Computed values

Task: estimate the r²SCAN+rVV10 result for the etch step (*Si)(*SiF)2SiF + H2O(g) → (*Si)(*SiF)2Si(OH) + HF(g) (H2O replacing F) on Si(110) surface with each topmost Si atom bonded to one F atom (simulation cell of 1.25 nm²) (remark: its k-points omit Γ, so the gap may be too wide).
Answer: E_LUMO of the reacted slab (E_vac = 0, any gas product removed) -4.89 eV

Task: estimate the HSE06-D3(BJ)//r²SCAN+rVV10 result for the reaction O-WF5* + MeOH → O-WF4(OMe)* + HF (co-reactant's ligand exchange; following O-H* + WF6 → O-WF5* + HF; the grafted W is bonded to one O of the surface) on SiO₂(101) (α-cristobalite, 4.9 single silanols/nm²) (in-plane supercell area of 1.63 nm²).
Answer: post-reaction slab LUMO (vs. vacuum, any volatile product removed) -4.00 eV

Task: estimate the HSE06-D3(BJ)//r²SCAN+rVV10 result for the etch step (*N)3Si(OH) + H2O(g) + H2O(g) → (*N)2Si(OH)2 + *NH + H2O(g) (H2O breaking the Si-N back bond, with a second H2O as the proton's relay) on NH₂/NH-terminated β-Si₃N₄(101̄0) (4.5 NH₂/nm², 4.5 NH/nm²) (simulation cell of 1.32 nm²).
Answer: E_LUMO of the reacted slab (E_vac = 0, any gas product removed) -0.86 eV

Q: What does r²SCAN+rVV10 give for the etch step (*Ge)SiH(OH)2 + H2O(g) → *GeH + SiH(OH)3(g) (H2O breaking the last Si-Ge back bond) on Ge(111) surface with each topmost Ge atom bonded to one H atom (simulation cell of 1.25 nm²) (remark: its k-points omit Γ, so the gap may be too wide)?
A: The E_LUMO of the reacted slab (E_vac = 0, any gas product removed) is -3.20 eV.